Formula; System; Functional; Remark; Doping-induced shift of the lowest level of the split conduction band edge [eV]; Unfolded spectral weight of the lowest component of the split conduction band minimum [%]; Dopant-induced shift of the second-lowest CBM sublevel [eV]; Spectral weight of the second-lowest sublevel of the split CBM [%]; Doping-induced conduction band edge shift ΔEc for the third split level from the bottom [eV]; Spectral weight of the third-lowest level into which the conduction band edge splits [%]
Si (Fd-3m) with Te on 1.56% of the Si sites (7.7×10²⁰ cm⁻³); periodic array of neutral dopants, at the undoped r2SCAN lattice, no spin-orbit coupling; HSE06 on r²SCAN geometries; not checked against measurements; -0.214; 77; 0.005; 8; 0.327; 12